Relaxed structures from a DFT study of gaseous RhCp(vtms); name: (cyclopentadienyl)(vinyltrimethylsilane)rhodium

They can include metastable forms and fragments. An ion may have rearranged or come apart. Learned potentials proposed many of the starting structures.

The neutral form of RhCp(vtms) (10 C, 17 H, 1 Rh and 1 Si atoms, singlet), relaxed in ωB97X-D3(BJ):
29
pbc="F F F"
Rh 0.902 -0.203 0.518
C 2.522 -0.891 1.906
C 2.397 -1.864 0.9
C 1.056 -2.424 0.96
C 0.357 -1.793 2.002
C 1.222 -0.758 2.527
H 3.409 -0.303 2.137
H 3.179 -2.18 0.209
H 0.678 -3.22 0.319
H -0.665 -1.996 2.319
H 0.985 -0.099 3.362
C 0.799 1.882 0.621
C -0.52 1.335 0.609
Si -1.2 0.747 -0.99
C -1.966 2.056 -2.098
C 0.359 0.111 -1.875
C -2.453 -0.624 -0.761
H 1.196 2.315 1.547
H 1.218 2.339 -0.285
H -1.101 1.324 1.538
H -1.279 2.906 -2.236
H -2.899 2.445 -1.658
H -2.208 1.647 -3.094
H 0.761 0.916 -2.51
H 1.303 -0.196 -1.316
H 0.114 -0.753 -2.509
H -2.815 -0.993 -1.734
H -3.328 -0.255 -0.201
H -2.021 -1.469 -0.205

The cation of RhCp(vtms) (10 C, 17 H, 1 Rh and 1 Si atoms, charge +1, doublet), relaxed in ωB97X-D3(BJ):
29
pbc="F F F"
Rh 0.953 -0.075 0.575
C 1.025 -2.236 1.14
C 0.328 -1.502 2.124
C 1.229 -0.492 2.635
C 2.508 -0.673 2.02
C 2.358 -1.696 1.041
H 0.622 -3.046 0.532
H -0.708 -1.65 2.431
H 0.994 0.228 3.42
H 3.406 -0.086 2.214
H 3.136 -2.054 0.366
C 0.297 2.046 0.775
C -0.807 1.241 0.561
Si -1.163 0.539 -1.144
C -1.949 1.779 -2.279
C 0.598 0.205 -1.823
C -2.162 -1.021 -1.005
H 0.492 2.512 1.746
H 0.874 2.459 -0.064
H -1.472 1.048 1.411
H -1.374 2.717 -2.314
H -2.97 2.016 -1.941
H -2.018 1.378 -3.303
H 0.947 1.137 -2.291
H 1.515 -0.168 -1.274
H 0.499 -0.564 -2.605
H -2.326 -1.464 -2
H -3.154 -0.802 -0.578
H -1.677 -1.777 -0.371

The anion of RhCp(vtms) (10 C, 17 H, 1 Rh and 1 Si atoms, charge -1, doublet), relaxed in ωB97X-D3(BJ):
29
pbc="F F F"
Rh 0.794 0.008 1.394
C 0.487 1.229 3.316
C -0.351 1.806 2.313
C -1.316 0.822 1.94
C -1.078 -0.354 2.712
C 0.037 -0.103 3.571
H 1.32 1.726 3.815
H -0.28 2.822 1.921
H -2.109 0.95 1.201
H -1.654 -1.279 2.662
H 0.455 -0.795 4.303
C 1.697 -1.502 0.306
C 1.504 -0.333 -0.539
Si 0.114 -0.157 -1.707
C -1.323 -1.302 -1.291
C -0.506 1.622 -1.792
C 0.598 -0.59 -3.498
H 2.723 -1.762 0.61
H 1.076 -2.397 0.15
H 2.394 0.282 -0.751
H -1.006 -2.356 -1.351
H -2.159 -1.156 -1.998
H -1.679 -1.115 -0.267
H -0.889 1.937 -0.81
H -1.3 1.744 -2.549
H 0.326 2.298 -2.057
H 1.419 0.061 -3.846
H -0.248 -0.474 -4.198
H 0.953 -1.633 -3.558

The neutral form of Rh(vtms) (5 C, 12 H, 1 Rh and 1 Si atoms, doublet), relaxed in ωB97X-D3(BJ):
19
pbc="F F F"
Rh 0.752 -2.613 0.393
C 2.206 -1.154 0.168
C 1.104 -0.622 0.901
Si -0.302 0.259 0.071
C 0.043 2.082 -0.214
C -0.587 -0.568 -1.597
C -1.842 0.084 1.126
H 2.338 -0.911 -0.897
H 3.153 -1.37 0.682
H 1.232 -0.488 1.985
H -0.8 2.577 -0.723
H 0.944 2.218 -0.834
H 0.214 2.604 0.742
H -0.808 -1.647 -1.485
H -1.446 -0.117 -2.119
H 0.293 -0.475 -2.252
H -2.708 0.582 0.66
H -2.096 -0.977 1.275
H -1.69 0.535 2.12

The cation of Rh(vtms) (5 C, 12 H, 1 Rh and 1 Si atoms, charge +1, singlet), relaxed in ωB97X-D3(BJ):
19
pbc="F F F"
Rh -1.561 -0.842 0.367
C -1.071 0.475 1.929
C -1.048 1.167 0.696
Si 0.088 0.566 -0.582
C 1.866 0.278 -0.199
C -0.066 -2.058 0.745
C -0.304 0.981 -2.335
H -0.148 0.107 2.39
H -1.896 0.64 2.634
H -1.922 1.782 0.433
H 2.274 -0.574 -0.764
H 2.053 0.12 0.872
H 2.424 1.177 -0.513
H -0.702 -2.882 1.144
H 0.437 -2.377 -0.184
H 0.681 -1.782 1.5
H -0.006 0.158 -3.005
H -1.372 1.19 -2.488
H 0.272 1.872 -2.639

The anion of Rh(vtms) (5 C, 12 H, 1 Rh and 1 Si atoms, charge -1, singlet), relaxed in ωB97X-D3(BJ):
19
pbc="F F F"
Rh 0.813 -2.595 0.943
C 2.186 -1.335 0.177
C 1.163 -0.584 0.884
Si -0.261 0.207 0.053
C -0.026 2.084 -0.176
C -0.584 -0.475 -1.672
C -1.837 0.034 1.077
H 2.217 -1.31 -0.927
H 3.2 -1.391 0.61
H 1.429 -0.173 1.874
H -0.899 2.556 -0.66
H 0.863 2.287 -0.797
H 0.13 2.578 0.799
H -0.795 -1.554 -1.61
H -1.438 0.039 -2.149
H 0.301 -0.343 -2.317
H -2.673 0.611 0.646
H -2.126 -1.027 1.139
H -1.664 0.393 2.106
